Calculations on S-decorated O vacancy near the interface of amorphous SiO2 on amorphous InGaZnO4 (0.8 Å into the amorphous InGaZnO4 from interface 1) with r²SCAN (remark: one site in one model; the glass itself may hold the carrier; the same calculation in HSE06 missed its lab check) yield an Et − Ev (+2/0), a-InGaZnO4 of 0.83 eV.